{"formula": "CoFe₂O₆Pa", "sg": "#7", "xc": "r2SCAN+U", "other spins edge below the valence band top [eV]": 0.87, "other spins edge above the conduction band bottom [eV]": 0.47}
{"formula": "C12H20Cl2CuN4O12", "sg": "P-1", "xc": "r2SCAN+rVV10", "other spins edge below the valence band top [eV]": 0.52, "other spins edge above the conduction band bottom [eV]": 1.66}